- alpha-Al2O3 (space group R-3c), C on Al's site next to C on O's site, charge 0, spin 1/2, about C1 symmetry, nucleus: Al with 5 O at 1.84 to 2.00 Å and 1 C at 2.06 Å, 2.06 Å from the atom with the most spin: HSE06 aluminum-27 nuclear quadrupole coupling eQV_zz/h -2.76 MHz, asymmetry parameter η 0.62, net unpaired spin inside the atomic Voronoi polyhedron 0.046 electrons, s-orbital spin population in the atom's PAW sphere 0.007 electrons, site-projected net spin of p character (PAW sphere) 0.016 electrons, integrated d spin density inside the atomic PAW sphere 0.009 electrons
- 2H-aluminum nitride, substitutional Ir impurity at the Al site (Ir_Al), charge -1, spin 3/2, about C3v symmetry, nucleus: Al with 4 N at 1.88 to 1.90 Å, 5.3 Å from the atom with the most spin, mean of 6 alike: DD-PBE0 on HSE06 geometries aluminum-27 nuclear quadrupole coupling eQV_zz/h 1.83 MHz, net unpaired spin inside the atomic Voronoi polyhedron 0.001 electrons